DFT results

[ωB97X-D3(BJ)] gas-phase protolysis Rh(cod)Cp + HI → Rh(cod)I + CpH, cod: 1,5-cyclooctadiene: activation entropy at 298 K and 1 bar (from separated reactants, singlet path) = -154.0 J/(mol K), zero-point contribution to the activation enthalpy (from separated reactants, singlet path) = 0.7 kJ/mol
[ωB97X-D3(BJ)] gas-phase oxidative addition Ru(acac)2(CO) + HCl → RuH(acac)2Cl(CO), acac: acetylacetonate: activation entropy at 298 K and 1 bar (from separated reactants, singlet path) = -151.3 J/(mol K), zero-point contribution to the activation enthalpy (from separated reactants, singlet path) = 6.5 kJ/mol
[ωB97X-D3(BJ)] gas-phase reaction NiCl2 + HCOOH → Ni(HCOO)Cl + HCl: activation entropy at 298 K and 1 bar (from separated reactants, triplet path) = -146.7 J/(mol K), zero-point contribution to the activation enthalpy (from separated reactants, triplet path) = -10.5 kJ/mol
[ωB97X-D3(BJ)] gas-phase reaction Hf(N(CH3)2)3Cp + SiH3NHSiH3 → Hf(N(SiH3)2)(N(CH3)2)2Cp + HN(CH3)2, second reactant: a molecular model of an imide bridge; surface modeled: silicon nitride: activation entropy at 298 K and 1 bar (from separated reactants, singlet path) = -239.9 J/(mol K), zero-point contribution to the activation enthalpy (from separated reactants, singlet path) = 3.4 kJ/mol
[ωB97X-D3(BJ)] the gas-phase protolysis SnCl4 + CH3OH → Sn(CH3O)Cl3 + HCl: activation entropy at 298 K and 1 bar (from separated reactants, singlet path) = -146.3 J/(mol K), zero-point contribution to the activation enthalpy (from separated reactants, singlet path) = -8.6 kJ/mol
[ωB97X-D3(BJ)] gas-phase oxidative addition Ir(acac)(cod) + HCl → IrH(acac)(cod)Cl, acac: acetylacetonate, cod: 1,5-cyclooctadiene: activation entropy at 298 K and 1 bar (from separated reactants, singlet path) = -148.0 J/(mol K), zero-point contribution to the activation enthalpy (from separated reactants, singlet path) = 3.8 kJ/mol
[ωB97X-D3(BJ)] gas-phase reaction MoOF4 + Si(NH2)4 → Mo(NHSi(NH2)3)(OH)F4, second reactant: a molecular model of an amino group; surface modeled: silicon nitride (remark: another of the model's groups binds in the highest saddle, which may lie too low): activation entropy at 298 K and 1 bar (from separated reactants, singlet path) = -194.3 J/(mol K), zero-point contribution to the activation enthalpy (from separated reactants, singlet path) = 2.2 kJ/mol
[ωB97X-D3(BJ)] gas-phase insertion Pt(CH3)3Cp + SiH2 → Pt(SiH2CH3)(CH3)2Cp: activation entropy at 298 K and 1 bar (from separated reactants, singlet path) = -188.9 J/(mol K), zero-point contribution to the activation enthalpy (from separated reactants, singlet path) = 13.5 kJ/mol
[ωB97X-D3(BJ)] gas-phase ligand-exchange reaction MoOCl4 + SiH2Cl2 → MoH(O)Cl3 + SiHCl3: activation entropy at 298 K and 1 bar (from separated reactants, singlet path) = -175.4 J/(mol K), zero-point contribution to the activation enthalpy (from separated reactants, singlet path) = 4.6 kJ/mol
[ωB97X-D3(BJ)] the gas-phase ligand exchange MoH2Cp2 + SiH3N(CH3)2 → MoH(N(CH3)2)Cp2 + SiH4: activation entropy at 298 K and 1 bar (from separated reactants, singlet path) = -202.0 J/(mol K), zero-point contribution to the activation enthalpy (from separated reactants, singlet path) = 1.4 kJ/mol
[ωB97X-D3(BJ)] the gas-phase reaction RuO4 + Si(CH3)(OSiH3)3 → RuO3(OSi(OSiH3)3)(CH3), second reactant: a molecular model of a methyl; surface modeled: a low-k organosilicate (remark: spin-contaminated): activation entropy at 298 K and 1 bar (from separated reactants, singlet path) = -181.7 J/(mol K), zero-point contribution to the activation enthalpy (from separated reactants, singlet path) = -1.2 kJ/mol
[ωB97X-D3(BJ)] vapor-phase abstraction reaction of IrCl3 with hydrogen atoms producing IrCl2 and HCl: activation entropy at 298 K and 1 bar (from separated reactants, quartet path) = -96.8 J/(mol K), zero-point contribution to the activation enthalpy (from separated reactants, quartet path) = 12.9 kJ/mol
[ωB97X-D3(BJ)] gas-phase ligand exchange between Pt(acac)2 and Zn(C2H5)2 to give Pt(C2H5)(acac) and Zn(C2H5)(acac), acac: acetylacetonate: activation entropy at 298 K and 1 bar (from separated reactants, singlet path) = -177.3 J/(mol K), zero-point contribution to the activation enthalpy (from separated reactants, singlet path) = -2.3 kJ/mol
[ωB97X-D3(BJ)] the gas-phase reaction Al(CH3)3 + cyclo[CH2SiH2CH2SiH2] → Al(CH2SiH2CH2SiH2CH3)(CH3)2, second reactant: a molecular model of a carbosilane ring of two Si; surface modeled: a low-k organosilicate: activation entropy at 298 K and 1 bar (from separated reactants, singlet path) = -188.3 J/(mol K), zero-point contribution to the activation enthalpy (from separated reactants, singlet path) = 10.8 kJ/mol
[ωB97X-D3(BJ)] addition reaction MoO2Br2 + HI → MoO(OH)Br2I in the gas phase: activation entropy at 298 K and 1 bar (from separated reactants, singlet path) = -148.5 J/(mol K), zero-point contribution to the activation enthalpy (from separated reactants, singlet path) = -0.4 kJ/mol
[ωB97X-D3(BJ)] the gas-phase silylation SiHCl3 + SiH2Cl2 → SiHCl2SiHCl2 + HCl: activation entropy at 298 K and 1 bar (from separated reactants, singlet path) = -155.1 J/(mol K), zero-point contribution to the activation enthalpy (from separated reactants, singlet path) = -5.3 kJ/mol